{"formula": "SnGeC3Si7", "sg": "Cm", "xc": "GGA-PBEsol", "average bond length from Ge to its 4 closest atoms [angstrom]": 2.410, "average bond length from C to its 4 closest atoms [angstrom]": 1.953}
{"formula": "Y6Al2C", "case": "(111) surface slab, about 11 Å thick (on the ordered crystal's own axes), with In for the outermost Al", "xc": "HSE", "E_vac − E_F [eV]": 3.56}
{"formula": "HfVO4", "sg": "Pmmm", "xc": "GGA-PBEsol", "remark": "without LO-TO splitting", "highest-frequency Γ mode without LO–TO splitting [1/cm]": 863}
{"formula": "bromellite (beryllium oxide)", "case": "substitutional antimony on the beryllium site, 1 in 24", "xc": "r²SCAN", "substitution energy [eV]": 12.06}
{"formula": "(110)-oriented CaSc4Ni5 surface", "sg": "P4/mmm", "case": "9.0 Å film", "xc": "HSE", "remark": "doubtful: it includes the strain energy of another functional's geometry", "specific surface energy [J m-2]": 1.20}
{"formula": "(11-20)-oriented CoNi3 surface", "sg": "R-3m", "case": "7.3 Å film", "xc": "r²SCAN", "E_vac − E_F [eV]": 4.22}
{"formula": "Pb5GeSe6", "sg": "P-62m", "xc": "optPBE-vdW", "remark": "doubtful: it includes the strain energy of another functional's geometry", "E_f [eV/atom]": -0.43}
{"formula": "(010)-oriented PbSn5Se6 surface", "sg": "C2/m", "case": "6.3 Å film", "xc": "r2SCAN+rVV10", "specific surface energy [J m-2]": 0.66}
{"formula": "TaSbO5", "sg": "Pmc2_1", "xc": "LAK", "remark": "doubtful: it includes the strain energy of another functional's geometry", "E_f [eV/atom]": -2.38}
{"formula": "Fe3Co2Pt4", "sg": "C2/m", "case": "(001) surface, 15.0 Å film", "xc": "r²SCAN", "E_vac − E_F [eV]": 4.37}
{"formula": "PS2", "sg": "P-3m1", "xc": "r2SCAN+rVV10", "density of states N(E) averaged over approximately E_F ± 0.4 eV [states/eV per atom]": 0.345}
{"formula": "(10-10)-oriented Sc3FeGa3Sn2 surface", "sg": "P-62m", "case": "18.0 Å film", "xc": "r²SCAN", "density of states N(E) averaged over approximately E_F ± 0.2 eV [states/eV per atom]": 0.384}
{"formula": "HfTaNb", "sg": "P3m1", "case": "V substituting for Nb, 1 in 9", "xc": "r²SCAN", "density of states N(E) averaged over approximately E_F ± 0.4 eV [states/eV per atom]": 1.207}
{"formula": "V3WB8", "sg": "P6/mmm", "xc": "r²SCAN", "density of states N(E) averaged over approximately E_F ± 0.4 eV [states/eV per atom]": 0.400, "ΔE_mix vs. P6/mmm VB2 and P6/mmm WB2 [meV per atom]": -13.01}
{"formula": "TiPo", "sg": "P63/mmc", "case": "(11-20) surface, 7.4 Å film", "xc": "DFT-LDA", "specific surface energy [J m-2]": 0.82}
{"formula": "InSb2Se3", "sg": "P-3m1", "case": "neutral antimony self-interstitial, 48-atom cell, from the pure elements", "xc": "MACE-MPA-0 (machine-learned potential)", "remark": "doubtful: it includes the strain energy of another functional's geometry", "energy of formation [eV]": 1.56}